Computed values

* Cl2InTe2Y, 2D form, biaxial strain ε_∥ = +1.2%: revPBE directionally averaged hole effective mass (harmonic mean) 0.762 m0
* monoclinic Ga2N4ScY (space group Cm): DFT-r2SCAN (remark: doubtful) directionally averaged hole effective mass (harmonic mean) 0.571 m0
* monoclinic Ga2InO6Sc (space group Cm): DFT-PBE (remark: doubtful) directionally averaged hole effective mass (harmonic mean) 3.944 m0
* double perovskite Ca2O6SiTi, (001) plane strained biaxially by +1.5%: DFT-PBE (remark: doubtful) directionally averaged hole effective mass (harmonic mean) 1.073 m0
* RuO4 (space group C2/c), -0.75% biaxial strain in the (100) plane: DFT (LDA) directionally averaged hole effective mass (harmonic mean) 1.736 m0, strain energy E_s 0.256 meV/atom, avg. in-plane stress (+ = tension) -0.445 GPa
* tetragonal O6SnSr2Ti (space group P4/m): PW91 directionally averaged hole effective mass (harmonic mean) 1.148 m0
* tetragonal Al3As2Sb (space group I-4m2), +0.75% [001] uniaxial strain: r²SCAN+D3(BJ) directionally averaged hole effective mass (harmonic mean) 0.240 m0
* cubic AuCl6Na2Y (space group Fm-3m), external pressure of 2 GPa: GLLB-SC directionally averaged hole effective mass (harmonic mean) 0.793 m0
* orthorhombic Ge2SSe (space group Pmn2_1), (010) plane strained biaxially by +3%: rev-vdW-DF2 (remark: doubtful) directionally averaged hole effective mass (harmonic mean) 0.760 m0
* KLaSn2O6 (space group I-42m), -2.25% biaxial strain in the (001) plane, other dimensions held: PBEsol+D3 directionally averaged hole effective mass (harmonic mean) 1.320 m0, strain energy E_s 14.92 meV/atom, avg. in-plane stress (+ = tension) -8.394 GPa
* Bi5SbTe9, 2D form, biaxial strain ε_∥ = -0.5%: PBEsol+D3(BJ) directionally averaged hole effective mass (harmonic mean) 1.533 m0
* BiS3Sb, 2D form: TPSS (remark: doubtful) directionally averaged hole effective mass (harmonic mean) 1.346 m0
* zinc-blende AlP (space group F-43m), +1.6% equibiaxial strain in (001), other strain components zero: PBE+D3(BJ) directionally averaged hole effective mass (harmonic mean) 0.409 m0, strain energy E_s 6.297 meV/atom, avg. in-plane stress (+ = tension) 2.988 GPa
* rhombohedral NiO (space group R-3m): PBEsol+U (remark: doubtful) directionally averaged hole effective mass (harmonic mean) 0.908 m0; vs lab value: NiO (rocksalt, Fm-3m): hole mass = 6 m_e
* trigonal LaO3Y (space group P3m1), (10-10) plane strained biaxially by +4.5%: DFT-r2SCAN (remark: doubtful) directionally averaged hole effective mass (harmonic mean) 1.959 m0
* cubic Cl6K2Sn (space group Fm-3m), -1.2% [110] uniaxial strain: DFT-r2SCAN (remark: doubtful) directionally averaged hole effective mass (harmonic mean) 1.167 m0